Calculations on the reaction PH3(g) + Cl* → PH2* + HCl(g) (exchange with a surface group; the molecule's H atom bonds to the surface group's Cl atom, and the rest of the molecule stays on the surface) at a surface Ga atom on otherwise clean GaAs(001)-c(4×4)α (a neighbouring As bears H, the dimer is the middle one of its block, 1.28 nm² cell) with r2SCAN+rVV10 yield a d(H–Cl) at the TS (bond formed) of 1.47 Å, a transition-state interatomic distance of the P–H bond broken in the reaction of 1.83 Å, a transition-state interatomic distance of the Ga–Cl bond broken in the reaction of 2.56 Å and a lower bound on the imaginary frequency of the transition state of 412 1/cm.

With r2SCAN+rVV10, we obtain for the reaction O-SnCl3* + H2O → O-SnCl2(OH)* + HCl (co-reactant's ligand exchange; following O-H* + SnCl4 → O-SnCl3* + HCl; the grafted Sn is bonded to one O and two OH of the surface) on hydroxylated beta-Ga2O3 (010) surface with 5.8 terminal and 5.8 bridging OH groups per square nanometre (cell cross-section 1.37 nm² parallel to the surface) (remark: the saddle covers only part of the step) a d(H–Cl) at the TS (bond formed) of 2.07 Å, a d(Sn–O) at the TS (bond formed) of 2.26 Å, a transition-state interatomic distance of the O–H bond broken in the reaction of 0.99 Å, a transition-state interatomic distance of the Sn–Cl bond broken in the reaction of 2.95 Å and a lower bound on the imaginary frequency of the transition state of 87 1/cm.

Calculations on the reaction Zn-O-H* + TiCl4 → Zn-O-TiCl3* + HCl (next cycle's ligand exchange; following O-H* + ZnMe2 → O-ZnMe* + CH4 and then O-ZnMe* + H2O → O-Zn(OH)* + CH4; the grafted Zn is bonded to one O and one OH of the surface) on α-cristobalite SiO2(101) surface with 4.9 single silanol groups/nm² (calculated in a cell of 1.63 square nanometers) with r2SCAN+rVV10 (remark: other bonds change too) yield a TS bond length of the new H-Cl bond of 1.78 Å, a TS bond length of the new Ti-O bond of 1.89 Å, a saddle-point distance R(O···H) of the bond broken in the reaction of 1.05 Å and a saddle-point distance R(Ti···Cl) of the bond broken in the reaction of 3.37 Å.